First-principles data

CsRbAgSbCl6 (F-43m) by LDA (remark: doubtful: the cell and its end members may not have kept one structure) -> energy of mixing from Cs2AgSbCl6 and Rb2AgSbCl6 in the Fm-3m structure 0.221 meV/atom